First-principles data

[MS0] SrHfV2O8 (P-1), neutral O monovacancy (v_O) (site 2 of 3), supercell of 36 atoms (remark: doubtful: the run may have ended in a false, metastable or unconverged electronic or spin state): total spin magnetic moment of the cell = 0.000 μB, max. atomic spin moment ms = 0.000 μB
[r2SCAN] rutile germanium oxide (P4_2/mnm), Li-for-Ge substitution (Li_Ge), 1 of 8 replaced: total spin magnetic moment of the cell = 3 μB, max. atomic spin moment ms = 0.372 μB
[r2SCAN] Zn2In3AlO8 (R-3m), Pb-for-In substitution (Pb_In), 1 of 6 replaced (remark: doubtful): total spin magnetic moment of the cell = 0.125 μB, max. atomic spin moment ms = 0.025 μB
[v2-sregTM] delafossite LaCuO2, As-for-Cu substitution (As_Cu), 1 of 8 replaced: total spin magnetic moment of the cell = 2.001 μB
[WC] KMo2O2Cl7 (C2/c), Se-for-Cl substitution (Se_Cl) (site 4 of 4), 1 of 14 replaced: total spin magnetic moment of the cell = 3 μB, max. atomic spin moment ms = 0.797 μB
[optB88-vdW+U] MgB4 (magnesium tetraboride) (Pnma), Ru-for-Mg substitution (Ru_Mg), 1 of 8 replaced (remark: doubtful: the moment doesn't fit the electron count, so bands are partly filled on this k-mesh): total spin magnetic moment of the cell = 0.888 μB, max. atomic spin moment ms = 0.668 μB
[r2SCAN] MgV2O5 (Cmcm), Cd substituting for V, 25% Cd (remark: doubtful: the moment doesn't fit the electron count, so bands are partly filled on this k-mesh): total spin magnetic moment of the cell = 1.147 μB, max. atomic spin moment ms = 0.701 μB
[r2SCAN+D4] Ga5Al2P7 (R3m), neutral Li interstitial (Li_i), supercell of 42 atoms (remark: doubtful): total spin magnetic moment of the cell = 0.000 μB, max. atomic spin moment ms = 0.000 μB